- BiTaO₄ (Cmmm): DFT-PBEsol ΔE_f -2.1 eV per atom
- Zn₂SnSiO₆ (R3), (0001)-plane biaxial strain: -1.2%: PBE0@PBE calculated lowest direct band-gap energy E_dir 5.348 eV
- W2Se3Te (Imm2): PBE+D3(BJ) maximum distance from Se to its first-shell neighbors 2.548 Å
- Ni3CuAl4 (R-3m), +2% biaxial strain in the (0001) plane: DFT-r2SCAN DOS within ~0.2 eV of E_F 0.332 states/eV per atom